r2SCAN+rVV10 predicts that the band of the Si-C stretch of CH2 bonded to C and Si (mixed with the skeletal bend at Si bonded to C, two Cl and O; one mode per cell) at the reacting site before the step O-H* + O-Si(nPr)Cl2* → (O)2Si(nPr)Cl* + HCl (earlier: Si(nPr)Cl3 binds at O-H and loses Cl as HCl) on a-SiO<sub>2</sub> terminated by OH at an areal density of 4.1 nm⁻² (1.5 nm² surface cell) (remark: not checked against measurements; one small patch, and a learned potential made the glass) has an infrared intensity (per cell, field normal to the surface) of 20 km/mol.